Calculated properties

Task: estimate the one-shot HSE06 on r²SCAN+rVV10 orbitals and geometries result for a freestanding (-111)-oriented monoclinic HfO2 (P21/c) thin film with a thickness of 10 cation layers (bare) (remark: not checked against measurements; the k-mesh can miss a band edge).
Answer: ionisation energy (mean of both faces) 7.60 eV, electron affinity (mean of both faces) 2.25 eV and calculated band gap (counting any surface states) 5.3 eV

Task: estimate the one-shot HSE06 on r²SCAN+rVV10 orbitals and geometries result for a free-standing (110) slab of nonpolar orthorhombic (Pbcn) ZrO2 with 4 cation layers (indexed on a 5.0 × 5.6 × 5.2 Å cell, bare) (remark: this method missed its lab check; the Pbcn crystal isn't quite a minimum; it may have no barrier to the lower form; only metastable; the k-mesh can miss a band edge).
Answer: ionisation energy (from the bulk band edge, mean of both faces) 7.36 eV

Task: estimate the r²SCAN+rVV10 result for a freestanding (111)-oriented monoclinic Hf0.5Zr0.5O2 (P21/c) thin film with a thickness of 5 cation layers (Hf and Zr in alternate planes, with 5 H2O taken up on each face per 49 Å² cell) (remark: the same calculation in HSE06 missed its lab check; some molecules are loosely bound and turn easily; sensitive to the arrangement of H; the k-mesh can miss a band edge).
Answer: ionisation energy (from the bulk band edge, face with the higher vacuum level) 5.47 eV and ionisation energy (from the bulk band edge, face with the lower vacuum level) 5.38 eV